Calculated properties

[HSE06 hybrid DFT] Pd2Ni, (001) film, about 12 Å thick ({110} on the underlying cubic axes), with Cu for the outermost Pd: calculated band gap = 0.0 eV
[r2SCAN meta-GGA] (100) GaAl₄P₂As₃ surface [Imm2], t_film = 7.9 Å: ionization energy = 5.6 eV
[r2SCAN meta-GGA] HfPt₂O₆ [P3̄1m], neutral missing Pt atom (V_Pt), relative to the pure elements, supercell of 27 atoms: formation energy = 5.0 eV
[HSE06 hybrid DFT] Rh₄CuAl₅ [P4/mmm]: density of states within about 0.2 eV of the Fermi level = 0.177 states/eV per atom
[HSE06 hybrid DFT] (100) RuNiCuAl₂ surface [I4mm], t_film = 5.9 Å: density of states within about 0.2 eV of the Fermi level = 0.349 states/eV per atom
[MS0] NaCaLuH6 [P-6], neutral Na-on-Lu antisite, 54-atom cell, from the pure elements (remark: doubtful: it includes the strain energy of another functional's geometry): formation energy = 7.4 eV
[HSE06 hybrid DFT] (100) KAg₂PSe₄ surface [I4̄2m], t_film = 13.7 Å: mean distance to the nearest neighbour = 2.461 Å, distance between the film's outermost nuclei = 13.22 Å, shortest distance between two atoms = 2.195 Å
[r2SCAN+rVV10] (100) LiFeO₃ surface [Pnna], t_film = 7.1 Å (remark: not the ground state): largest spin moment on one atom = 2.176 μB